DFT results

| Compound | Symmetry | System | Theory | Volume [Å³ per atom] |
|---|---|---|---|---|
| MnAl6C4 | P-3m1 | - | r2SCAN | 12.6 |
| Hf$_3$CaB$_8$ | P6/mmm | - | r2SCAN | 10.3 |
| Ru$_4$MoNb$_3$Li$_3$Ge$_4$ | R3m | spin polarization neglected | HSE06 | 14.4 |
| LuLiF$_4$ | Pbcn | - | r2SCAN | 17.2 |